First-principles data

According to r2SCAN+rVV10, C13H19N3S2 (#2) has an electron DOS mass mde of 4.9 m_e, an effective density of states for electrons at T = 300 K of 2.7e+20 cm⁻³, an energy separation between the two lowest conduction bands of 0.02 eV, a hole mass of 3.3 m_e, a valence band DOS mass of 6.0 m_e and an effective density of states in the valence band at 300 K of 3.6e+20 cm⁻³.
At the r2SCAN+rVV10 level, BaSeS3 (Pnma) shows an electron DOS mass mde of 0.75 m_e, an effective density of states for electrons at T = 300 K of 1.6e+19 cm⁻³, an energy separation between the two lowest conduction bands of 0.37 eV, a hole mass of 1.3 m_e, a valence band DOS mass of 5.4 m_e and an effective density of states in the valence band at 300 K of 3.1e+20 cm⁻³.
At the r2SCAN level, HfZr2Ni4Sb4 (#121) shows an electron DOS mass mde of 2.1 m_e, an effective density of states for electrons at T = 300 K of 7.6e+19 cm⁻³, an energy separation between the two lowest conduction bands of 0.00 eV, a hole mass of 0.80 m_e, a valence band DOS mass of 2.7 m_e and an effective density of states in the valence band at 300 K of 1.1e+20 cm⁻³.
According to r2SCAN+rVV10, K2Pb2US6 (#12) has an electron DOS mass mde of 33 m_e, an effective density of states for electrons at T = 300 K of 4.7e+21 cm⁻³, an energy separation between the two lowest conduction bands of 0.23 eV, a hole mass of 1.0 m_e, a valence band DOS mass of 3.1 m_e and an effective density of states in the valence band at 300 K of 1.4e+20 cm⁻³.
At the r2SCAN+rVV10 level, C20H18N2O8 (P-1) shows an electron DOS mass mde of 3.9 m_e, an effective density of states for electrons at T = 300 K of 1.9e+20 cm⁻³, an energy separation between the two lowest conduction bands of 0.62 eV, a hole mass of 15 m_e, a valence band DOS mass of 14 m_e and an effective density of states in the valence band at 300 K of 1.3e+21 cm⁻³.
At the r2SCAN+rVV10 level, Ba2PbUS6 (#12) shows an electron DOS mass mde of 36 m_e, an effective density of states for electrons at T = 300 K of 5.5e+21 cm⁻³, an energy separation between the two lowest conduction bands of 0.20 eV, a hole mass of 1.2 m_e, a valence band DOS mass of 1.1 m_e and an effective density of states in the valence band at 300 K of 3.1e+19 cm⁻³.
According to r2SCAN+U, NiHfF6 (R-3) has an electron DOS mass mde of 37 m_e, an effective density of states for electrons at T = 300 K of 5.6e+21 cm⁻³, a CB1–CB2 separation within the CBM spin channel of 0.01 eV, a hole mass of 19 m_e, a valence band DOS mass of 23 m_e and an effective density of states in the valence band at 300 K of 2.7e+21 cm⁻³.
According to r2SCAN+rVV10, C12H8N4O (Fdd2) has an electron DOS mass mde of 11 m_e, an effective density of states for electrons at T = 300 K of 9.2e+20 cm⁻³, an energy separation between the two lowest conduction bands of 0.00 eV, a hole mass of 14 m_e, a valence band DOS mass of 13 m_e and an effective density of states in the valence band at 300 K of 1.2e+21 cm⁻³.
At the r2SCAN level, Na2Pd(SeO4)2 (#2) shows an electron DOS mass mde of 8.4 m_e, an effective density of states for electrons at T = 300 K of 6.1e+20 cm⁻³, an energy separation between the two lowest conduction bands of 1.80 eV, a hole mass of 16 m_e, a valence band DOS mass of 15 m_e and an effective density of states in the valence band at 300 K of 1.5e+21 cm⁻³.
According to r2SCAN+rVV10, K2CaPaSe4 (P2/m) has an electron DOS mass mde of 5.8 m_e, an effective density of states for electrons at T = 300 K of 3.5e+20 cm⁻³, a CB1–CB2 separation within the CBM spin channel of 0.12 eV, a valence band DOS mass of 24 m_e, an effective density of states in the valence band at 300 K of 3e+21 cm⁻³ and a spacing between the uppermost valence band and the next one of like spin of 1.56 eV.
According to r2SCAN+rVV10, C8H18N2O9 (#13) has an electron DOS mass mde of 6.0 m_e, an effective density of states for electrons at T = 300 K of 3.7e+20 cm⁻³, an energy separation between the two lowest conduction bands of 0.04 eV, a hole mass of 32 m_e, a valence band DOS mass of 18 m_e and an effective density of states in the valence band at 300 K of 2e+21 cm⁻³.
According to r2SCAN+U+rVV10, TlCdVBr6 (#5) has an electron DOS mass mde of 4.7 m_e, an effective density of states for electrons at T = 300 K of 2.5e+20 cm⁻³, a CB1–CB2 separation within the CBM spin channel of 1.15 eV, a hole mass of 2.1 m_e, a valence band DOS mass of 3.5 m_e and an effective density of states in the valence band at 300 K of 1.6e+20 cm⁻³.
At the r2SCAN+rVV10 level, RbKSe3 (#36) shows an electron DOS mass mde of 0.93 m_e, an effective density of states for electrons at T = 300 K of 2.2e+19 cm⁻³, an energy separation between the two lowest conduction bands of 0.86 eV, a hole mass of 2.3 m_e, a valence band DOS mass of 4.4 m_e and an effective density of states in the valence band at 300 K of 2.3e+20 cm⁻³.
At the r2SCAN level, CsBa2NpO5 (#71) shows an electron DOS mass mde of 22 m_e, an effective density of states for electrons at T = 300 K of 2.6e+21 cm⁻³, a CB1–CB2 separation within the CBM spin channel of 0.00 eV, a hole mass of 45 m_e, a valence band DOS mass of 12 m_e and an effective density of states in the valence band at 300 K of 1e+21 cm⁻³.
At the r2SCAN+U level, RbKUCl6 (P-31c) shows an electron DOS mass mde of 21 m_e, an effective density of states for electrons at T = 300 K of 2.4e+21 cm⁻³, a CB1–CB2 separation within the CBM spin channel of 0.00 eV, an E_CBM(opposite spin) − E_CBM of 0.90 eV, a valence band DOS mass of 18 m_e and an effective density of states in the valence band at 300 K of 2e+21 cm⁻³.
At the r2SCAN+rVV10 level, Na2HoTmSe4 (#10) shows an electron DOS mass mde of 1.1 m_e, an effective density of states for electrons at T = 300 K of 3.1e+19 cm⁻³, an energy separation between the two lowest conduction bands of 0.01 eV, a hole mass of 0.71 m_e, a valence band DOS mass of 1.4 m_e and an effective density of states in the valence band at 300 K of 4.3e+19 cm⁻³.
At the r2SCAN+rVV10 level, Cs2LaYSe4 (#10) shows an electron DOS mass mde of 1.1 m_e, an effective density of states for electrons at T = 300 K of 2.9e+19 cm⁻³, an energy separation between the two lowest conduction bands of 0.01 eV, a hole mass of 0.95 m_e, a valence band DOS mass of 1.4 m_e and an effective density of states in the valence band at 300 K of 4.3e+19 cm⁻³.
At the r2SCAN+rVV10 level, LiAgCaBr4 (#74) shows an electron DOS mass mde of 0.35 m_e, an effective density of states for electrons at T = 300 K of 5.2e+18 cm⁻³, an energy separation between the two lowest conduction bands of 0.91 eV, a hole mass of 2.2 m_e, a valence band DOS mass of 2.6 m_e and an effective density of states in the valence band at 300 K of 1e+20 cm⁻³.
According to r2SCAN+rVV10, LaAgSe2 (#166) has an electron DOS mass mde of 2.5 m_e, an effective density of states for electrons at T = 300 K of 9.8e+19 cm⁻³, an energy separation between the two lowest conduction bands of 0.63 eV, a hole mass of 0.59 m_e, a valence band DOS mass of 4.2 m_e and an effective density of states in the valence band at 300 K of 2.2e+20 cm⁻³.
According to r2SCAN+rVV10, Rb2NaAmCl6 (#12) has an electron DOS mass mde of 10 m_e, an effective density of states for electrons at T = 300 K of 8.5e+20 cm⁻³, a CB1–CB2 separation within the CBM spin channel of 2.53 eV, a hole mass of 14 m_e, a valence band DOS mass of 8.7 m_e and an effective density of states in the valence band at 300 K of 6.5e+20 cm⁻³.
According to r2SCAN+rVV10, TlCuF2 (#11) has an electron DOS mass mde of 1.8 m_e, an effective density of states for electrons at T = 300 K of 6.1e+19 cm⁻³, an energy separation between the two lowest conduction bands of 0.52 eV, a hole mass of 5.0 m_e, a valence band DOS mass of 14 m_e and an effective density of states in the valence band at 300 K of 1.3e+21 cm⁻³.
According to r2SCAN, Cs2SrCeO4 (#10) has an electron DOS mass mde of 18 m_e, an effective density of states for electrons at T = 300 K of 1.9e+21 cm⁻³, an energy separation between the two lowest conduction bands of 0.03 eV, a hole mass of 1.9 m_e, a valence band DOS mass of 4.7 m_e and an effective density of states in the valence band at 300 K of 2.6e+20 cm⁻³.
According to r2SCAN+U, MnCrVO4 (#74) has an electron DOS mass mde of 3.4 m_e, an effective density of states for electrons at T = 300 K of 1.5e+20 cm⁻³, a CB1–CB2 separation within the CBM spin channel of 0.19 eV, an E_CBM(opposite spin) − E_CBM of 0.82 eV, a hole mass of 5.2 m_e and a valence band DOS mass of 4.2 m_e.
At the r2SCAN level, Sr3PbF8 (#139) shows an electron DOS mass mde of 1.2 m_e, an effective density of states for electrons at T = 300 K of 3.4e+19 cm⁻³, an energy separation between the two lowest conduction bands of 0.63 eV, a hole mass of 3.3 m_e, a valence band DOS mass of 6.0 m_e and an effective density of states in the valence band at 300 K of 3.7e+20 cm⁻³.